Simulation summary

Ga2S5 (space group C2/m) by rev-vdW-DF2 → formation energy per atom -0.39 eV/atom
MgBeO2 (space group I-42d) by r2SCAN → formation energy per atom -2.83 eV/atom
cadmium metaarsenate (space group P-31m) by r2SCAN → formation energy per atom -1.40 eV/atom
tetragonal tungsten disilicide by r2SCAN → formation energy per atom -0.31 eV/atom [measured: formation enthalpy = -22.2 kcal/mol, or -0.321 eV/atom (298 K, listed as formation energy)]
CsAsTeO6 (space group P312) by HSE06 → formation energy per atom -1.29 eV/atom
Mo3MnB4 (space group Pm) by r2SCAN → formation energy per atom -0.48 eV/atom
K2ZrGe2O7 (space group C2/c) by LDA → formation energy per atom -2.51 eV/atom
Ba3Pd2Au3 (space group P-62m) by r2SCAN → formation energy per atom -0.69 eV/atom
Pb9(ClO4)2F16 (space group R-3) by r²SCAN+rVV10 → formation energy per atom -1.89 eV/atom
AgZn2BO4 (space group Pmn2_1), nonmagnetic calculation by r²SCANh → formation energy per atom -1.67 eV/atom
Ca2Co3O8 (space group P-1) by r²SCAN+U → formation energy per atom -1.74 eV/atom
HgTi2O5 (space group Cmcm) by HSE06 → formation energy per atom -2.38 eV/atom
AgIn2SbTe2 (space group I-4m2) by HSE06 → formation energy per atom -0.34 eV/atom
ZrIn (space group P4/mmm) by r2SCAN → formation energy per atom -0.43 eV/atom
Sc5Sb4S (space group I4/m) by r²SCAN+rVV10 → formation energy per atom -1.30 eV/atom
ScTaC (space group Pmmn) by r2SCAN → formation energy per atom -0.63 eV/atom
potassium metavanadate (space group Pbcm) by r²SCAN+U → formation energy per atom -2.43 eV/atom [measured: formation enthalpy = -1170 kJ/mol (orthorhombic)]
tricalcium tungstate (space group R-3) by r²SCAN+U → formation energy per atom -3.06 eV/atom [measured: Ca3WO6 (P21/c): formation enthalpy = -2933 kJ/mol (298 K)]
Ca4SiAs (space group P4/mmm) by r²SCAN+rVV10 → formation energy per atom -0.84 eV/atom
calcite-type ferric borate (space group R-3c) by HSE06 → formation energy per atom -2.12 eV/atom
strontium azide (space group Fddd) by r2SCAN → formation energy per atom -0.24 eV/atom [measured: formation enthalpy = 8.8 kJ/mol, or 0.013 eV/atom (298 K)]
Na2Zr(OH)6 (space group R-3) by r²SCAN+rVV10 → formation energy per atom -1.78 eV/atom
SrDy3Mn4Si4 (space group P4mm) by r2SCAN → formation energy per atom -0.58 eV/atom
SrCu(TeO3)2 (space group C2/c) by r²SCAN+U → formation energy per atom -1.60 eV/atom